First-principles data

otherwise H-passivated 4H-SiC(000-1) surface with bilayer-high steps, reaction BH2* → BH* + H* (decomposition of an adsorbed fragment; the group's H moves to a surface Si atom that is two bonds from its site) at two neighbouring atoms of a step's edge (Si-BH2 and bare Si), 2.62 nm² cell; r2SCAN+rVV10 (remark: this method missed its lab check on barriers; a higher saddle may lie on the way); activation barrier: 0.66 eV; reverse barrier: 0.19 eV
atomic hydrogen adsorbed on ruthenium (10-15) with silicon preadsorbed at 5.9 atoms/nm², 1.35 nm² cell; rev-vdW-DF2; net Bader charge on the adsorbate: -0.25 e; work function change on adsorption: 0.00 eV; highest harmonic wavenumber of the adsorbate: 1158 cm-1